First-principles data

Pt3RhCu2Al6 in I4mm by N12 -> volume per atom 13.7 Å³/atom
Sc2S2Se in Immm by optB88-vdW -> conduction-band effective mass 0.47 m0
Hf4N2AsTe in P-6m2 by GGA-PBEsol -> DOS near EF (about ±0.2 eV) 0.360 states/eV per atom, modulus of rigidity (Hill average) 97.42 GPa, E_Hill 246.6 GPa, c11 276.4 GPa, c12 103.0 GPa, c13 128.5 GPa
FeBiTe in P21/c by PBE0 -> volume per atom 21.3 Å³/atom